Calculated properties

| Formula | Symmetry | Case | Method | Remark | Result |
|---|---|---|---|---|---|
| orthorhombic CaCl2 | Pnnm | Bi substituting for Ca, 1 in 8 | PBEsol | - | lattice constant c 4.249 angstrom; avg. dopant–NN distance (6 neighbors) 2.909 angstrom |
| Ca5Mg3C16 | Fmmm | - | r2SCAN | - | calculated band gap 2.29 eV |
| TlAuI6 | C2/m | - | MACE-MPA-0 (machine-learned potential) | - | B0 7 GPa |
| Pd5Cu4 | I4/mmm | (101) surface, 6.7 Å film | PBEsol | - | surface energy per unit area 1.89 J/m² |
| (010) Tl5BiSe4 surface | C2/m | 8.6 Å thick | r2SCAN | - | electron affinity 3.48 eV |
| Bi2SO6 | C2/c | (001) surface, 7.8 Å film | HISS | - | electron affinity 2.20 eV |
| (11-20) RbKCd2As2 surface | P-3m1 | 6.8 Å thick | MACE-MPA-0 (machine-learned potential) | - | surface energy per unit area 0.41 J/m² |
| ScZnIn2 | - | (001) film, about 7 Å thick ({0001} on the underlying hexagonal axes) | HISS+SOC | doubtful | near-Fermi-level density of states (DOS, window half-width ≈ 0.2 eV) 0.465 states/eV per atom |
| ordered Ba0.75Sr0.25Po | Pm-3m | - | PBEsol | - | hole effective mass mh* harmonically averaged over directions 0.267 m_0; Voigt–Reuss–Hill shear modulus 16.46 GPa; Hill Young's modulus EH 41.63 GPa; maximum phonon frequency at Γ (simulation cell) 98.11 cm^-1; alloy formation enthalpy from the Fm-3m parent compounds BaPo and SrPo 12.65 meV per atom; Poisson's ratio νH in the Hill approximation 0.264 |
| (10-10) ThNF surface | R-3m | 6.9 Å thick | r2SCAN | - | E_vac − E_VBM 4.20 eV |
| SrCa5HfO8 | Immm | - | LDA | doubtful: it includes the strain energy of another functional's geometry | formation energy per atom -3.56 eV/atom |
| CoAsO4 | C2/m | sheet, 2 layers | HSE06+D3 | - | effective mass of electrons 0.81 m_0 |
| (100) WSi2C3 surface | Imm2 | 6.1 Å thick | PET-OMat-S (machine-learned potential) | - | surface energy per unit area 1.84 J/m² |
| LaHfAu2Ga2 | P-6m2 | (11-20) surface, 8.9 Å film | HSE12s | - | near-Fermi-level density of states (DOS, window half-width ≈ 0.2 eV) 0.642 states/eV per atom |
| Ti5Te4 | I4/m | V_{Te}^0, 27-atom host supercell | PBEsol | - | near-Fermi-level density of states (DOS, window half-width ≈ 0.4 eV) 0.934 states/eV per atom |
| PbMn2Cl6 | P-31m | - | PBEsol | - | largest atomic spin magnetic moment 4.423 μB |